Task: estimate the ωB97M-V//r2SCAN+rVV10 result for the reaction Ga* + 3 F* + 3 Sn(acac)2(g) → Ga vacancy + Ga(acac)3(g) + 3 SnF(acac)(g) at a top Ga atom (originally bonded to 5 F) on GaF3 (amorphous) (1.39 nm² cell) (remark: r2SCAN+rVV10 missed its lab check on which materials etch; one site of one small amorphous model).
Answer: overall reaction energy per atom removed 1.17 eV

Task: estimate the rev-vdW-DF2 result for the band of the O-H stretch of weakly hydrogen-bonded OH bonded to Si (2 modes per cell) at the reacting site before the step O-H* + Mo(NtBu)2(NMe2)2 → O-Mo(NtBu)2(NMe2)* + HNMe2 on SiO2(101) (α-cristobalite, 4.9 single silanols/nm²) (1.6 nm² cell).
Answer: mean length of the stretching bonds 0.981 Å

Task: estimate the DD-RSH-CAM result for Mo(i) in monoclinic diarsenic triselenide (remark: a lower state may be missing; this method missed its lab check).
Answer: highest stable charge 3 e and lowest stable charge -2 e

Task: estimate the HISS result for a C_3≡Si• defect near the interface of SiO2 on the polar faces of 4H-SiC (0.8 Å into the 4H-SiC from interface 1, the Si face, (0001), of 4H-SiC against SiO2, total charge -1, reaction: Si-H + H in a bond of the channel → bare Si + H2) (remark: one path at one site in one model; the bonds that change differ from those named; an end point may not be fully relaxed; the reactants have a lower arrangement; the same calculation in HSE06 missed its lab check).
Answer: energy of the initial state relative to the neutral dangling bond alone, H2 in the gas and an electron at the conduction edge of 4H-SiC 0.59 eV

Task: estimate the LAK result for scandium monogermanide (ScGe) (Cmcm) (r2SCAN structure, axes c < a < b).
Answer: ballistic conductance per area (across the (111) plane) 0.565 ×10¹⁵ S/m²

Task: estimate the vdW-DF2 result for acetone adsorbed on bare Mo(110) (coverage 0.89 per nm², intact) (remark: the same calculation in r2SCAN+rVV10 missed its lab check).
Answer: adsorption energy (negative if bound) -1.32 eV

Task: estimate the DFT-r2SCAN result for the (Nb(Hf) + C(O)) complex in monoclinic hafnium(IV) oxide (P2_1/c) (charge +2, at a 3-fold site of O, C1 symmetry, local vibrational mode: the only one, mainly a stretch of O-C) (remark: its lab check passed, but had no case like this).
Answer: harmonic wavenumber 960 cm-1, harmonic wavenumber (¹³C in place of ¹²C at the defect's C) 938 cm-1 and harmonic wavenumber (¹⁸O in place of ¹⁶O at an O 1.42 Å from the defect's C) 943 cm-1

Q: What does RPBE give for Cu(O) Σ11 (113)/[1-10] symmetric tilt grain boundary, fcc Cu host with O at the boundary (one solute atom per 0.85 nm²) (remark: the same calculation in r2SCAN missed its lab check)?
A: The segregation energy from an interstitial site in bulk Cu (negative if bound) (most stable site) is -0.58 eV.

Q: What does r2SCAN+rVV10//rev-vdW-DF2 give for loss of one I atom from adsorbed SiHI to the surface, forming SiH* and I*, on Si-terminated MoSi2(112) in the tetragonal phase (remark: not checked against measurements; the surface itself rearranges)?
A: The reaction energy (each species adsorbed separately) is -0.40 eV.

Task: estimate the DFT-r2SCAN result for an O vacancy plus added H and F near the interface between amorphous Al2O3 and the amorphous InGaZnO4 beneath it (1.5 Å into the amorphous InGaZnO4 from interface 1) (remark: one site in one model; a nearby site is lower; a lower state of another sort isn't counted; a lower structure may be missing; not checked against measurements).
Answer: binding energy (positive if bound) relative to a free H atom and a free F atom (charge +2 before and after) 8.65 eV, binding energy (positive if bound) relative to a free H atom and a free F atom (Fermi level at the VBM of amorphous InGaZnO4) 8.65 eV, binding energy (positive if bound) relative to a free H atom and a free F atom (Fermi level at mid-gap of amorphous InGaZnO4) 8.65 eV and binding energy (positive if bound) relative to a free H atom and a free F atom (Fermi level at the CBM of amorphous InGaZnO4) 8.65 eV

Task: estimate the transition-state theory on r2SCAN+rVV10 (no better than guessing on published processes) result for the initial uptake of tricarbonyl(trimethylenemethane)ruthenium after the inhibitor (dimethylamino)trimethylsilane (100 Pa; a layer with a one-molecule gap in each cell wherever it stays) on TiN(111), with a full layer of O in the places of the next N, and H on one O in three versus amorphous SiO2 with 4.1 OH per nm² (precursor at 10 Pa) (remark: this method missed its lab check on sticking probabilities; first steps on ideal surfaces, not a film's selectivity; one patch of a glass that a learned potential made; the limits are for a further step that takes 1 s or no time; the reference surface relaxed to a lower form; the slab has a lower form; this approach missed its lab check on selectivity; uptake on SiO2 is rough; uptake on oxidised TiN is rough).
Answer: lower limit of log10 of the uptake rate on oxidised TiN over that on SiO2 (250 °C) 2.5 and upper limit of log10 of the uptake rate on oxidised TiN over that on SiO2 (250 °C) 4.3

Q: What does r2SCAN molecular dynamics give for the recoil ejection of Cl from the surface of HCl/Si(100) at a coverage of 3.4 HCl per nm² (starting from the clean p(2×2) buckled-dimer surface) (kick along the outward normal to the Cl atom, which has 1 Cl-Si bond to the surface and is outermost, 1.18 nm² cell at 0 K, one trajectory after a recoil of 5.032 eV)?
A: The magnetic moment within the Cl's atomic spheres (at 10.18 fs) is 0.00 μB, the magnetic moment within the Cl's atomic spheres (at 22.54 fs) is 0.00 μB, the magnetic moment within the Cl's atomic spheres (at 37.94 fs) is 0.00 μB, the magnetic moment within the Cl's atomic spheres (at 55.54 fs) is 0.36 μB, the magnetic moment within the Cl's atomic spheres (at 79.74 fs) is 0.47 μB and the magnetic moment within the Cl's atomic spheres (at 108.34 fs) is 0.49 μB.

Q: What does DFT-PBEsol give for Cl(i) in diplatinum silicide (Pt2Si) (I4/mmm) (remark: not checked against measurements; a host atom left its site as it relaxed; may depend on the cell's size)?
A: The formation energy relative to that of Cl's most stable site (extreme Pt-rich limit, where a native defect costs no energy) is 1.93 eV, the formation energy relative to that of Cl's most stable site (extreme Si-rich limit, where a native defect costs no energy) is 2.43 eV and the formation energy relative to that of Cl's most stable site (chemical potentials midway between their two extremes) is 1.66 eV.

Q: What does B2GP-PLYP-D3(BJ)//ωB97X-D3(BJ) give for the gas-phase dissociation SbH2Et → SbH2 + C2H5 (remark: not checked against measurements)?
A: The bond dissociation energy at 0 K is 2.21 eV.

Q: What does r2SCAN+rVV10 give for a free-standing (01-12) film of 14 cation layers cut from α (corundum, R-3c) Ga2O3 (indexed on a 5.0 × 5.0 × 13.4 Å cell, bare) (remark: this method missed its lab check)?
A: The change from the bulk in the spacing between cation layers 7 and 8 (counted from the surface, mean of both faces) is -0.3 %.

Q: What does transition-state theory on optB88-vdW//r2SCAN+rVV10 give for bis(ethylbenzene)molybdenum adsorbed on a full inhibitor layer of (dimethylamino)trimethylsilane (bound by SiMe3(NMe2) + H* → SiC3H9* + C2H7N; 2.7 per nm²) on non-crystalline Al2O3 with 7.2 surface OH groups per square nanometer (1.11 nm² cell, gas at 10 Pa) (remark: not checked against measurements; crowded by its periodic images; one patch of a glass that a learned potential made; the slab has a lower form; with estimated vibrations)?
A: The log10 of the equilibrium fractional coverage by the intact molecule, ignoring reactions (250 °C) is -4.2.

Q: What does DFT-r2SCAN give for Bi on W's site in W (Im-3m)?
A: The relaxation volume (216-site supercell) is 6.7 Å³, the distance from the defect atom to the nearest W atom is 2.83 Å and the Bader charge of the Bi defect atom is -0.24 e.

Q: What does HSE06 ΔSCF on r2SCAN geometries give for an O atom (neighbours In at 2.11 Å (which has 5 O), In at 2.12 Å (5 O), In at 2.13 Å (5 O); 2.81 Å from the defect) at an O vacancy (charge 0; the missing O was bonded to 1 In, 1 Ga and 1 Zn; nearest metals Ga at 1.7 Å, Zn at 1.8 Å, In at 2.4 Å, Zn at 3.2 Å and In at 3.4 Å) in InGaZnO4 in the amorphous state (remark: not checked against measurements; a learned potential made the glass)?
A: The core-level O 1s binding-energy shift (relative to its element's mean in the defect-free film) is -0.15 eV.

Q: What does r2SCAN-D4//ωB97X-D3(BJ) give for the gas-phase dissociative ionization e⁻ + CH2Ph → C7H6 (SMILES [CH]c1ccccc1) + H⁺ + 2 e⁻ (parent molecule: benzyl radical) (remark: not checked against measurements; a ground state's spin is unsure)?
A: The thermochemical threshold energy at 0 K is 18.16 eV.

Q: What does r2SCAN+rVV10 give for a free-standing (010) film of 6 cation layers cut from monoclinic (P21/c) ZrO2 (with 1 × (O replaced by NH) on each face per 27 Å² cell) (remark: not checked against measurements)?
A: The surface stress along the cell's 5.13 Å edge (positive if tensile) is 0.39 N/m, the surface stress perpendicular to the cell's 5.13 Å edge (positive if tensile) is 3.82 N/m and the magnitude of the shear surface stress along the cell's 5.13 Å edge is 1.15 N/m.

Task: estimate the LDA on r2SCAN+rVV10 geometries result for paired Sc_Ga substituents at the 180° DW on (21-30) in wz-GaN (an IDB* with a kink every 2½ cells, whose step moves those kinks, charge 0, defect at (0.333, 0.667, 0) and (-0.333, 0.333, -0.5) of the non-polar parent's cell, one defect per 87 Å² of wall) (remark: not checked against measurements).
Answer: binding energy to the wall (positive if they attract) 0.254 eV and size of its energy difference between the two domains 0.000 eV

Task: estimate the HSE06 on r2SCAN geometries result for an O vacancy (charge +1; the missing O was bonded to 2 Ga and 1 Zn; nearest metals Ga at 1.6 Å, Ga at 1.8 Å, Zn at 2.5 Å, Ga at 3.0 Å and Zn at 3.3 Å) in amorphous Ga-Zn oxide (Ga:Zn = 1:1) (remark: not checked against measurements; a learned potential made the glass; this form is never the stable one in HSE06).
Answer: standard deviation of the whole ESR pattern from In, Ga and H hyperfine splittings 89.1 mT, standard deviation of the whole ESR pattern from In, Ga and H hyperfine splittings (without the nucleus that adds most) 16.3 mT and participation ratio of the spin (as a share of a cell of about 160 atoms) 0.037

Task: estimate the PBEsol on r2SCAN+rVV10 geometries result for an anatase-type TiO2–HfO2 superlattice with (001) stacking (3 and 1 cation planes in turn, stress-free, space group C2, the ideal anatase cell's axes a ≤ b) (remark: this method missed its lab check; its symmetry isn't settled).
Answer: optical permittivity along a 6.09, optical permittivity along b 6.09 and optical permittivity along c 5.50

Q: What does transition-state theory on optB88-vdW//r2SCAN+rVV10 give for the reaction [C4H9S]* + MoCl5 → Cl* + [C4H9S]MoCl4* at a full inhibitor layer of butanethiol (bound by BuSH → C4H9S* + ½ H2; 5.6 per nm²) on clean TiN(100) surface (1.78 nm² cell, gas at 10 Pa) (remark: not checked against measurements; from a constrained structure, not a true saddle; in the adsorbed product the ligand only bridges to the surface; other bonds change too; the adsorbed precursor is ionized, so this holds only at about one per cell; the product can fall back, so it assumes a further step that takes 1 s; the reference layer relaxed to a lower form; the top may be a constrained point on the way into the layer; with estimated vibrations)?
A: The log10 of the net rate per site in s⁻¹, ignoring competing reactions (250 °C) is -20.5, the log10 of the net rate per site in s⁻¹, ignoring competing reactions (400 °C) is -19.2 and the log10 of the net rate per site in s⁻¹, ignoring competing reactions (550 °C) is -18.4.